Computed values

cubic In2O3, interstitial nitrogen, charge 0, spin 1/2, about C1 symmetry
functional: DFT-HSE06
summed spin population Σρ(In): 0.03 electrons
summed spin population Σρ(N): 0.55 electrons
summed spin population Σρ(O): 0.42 electrons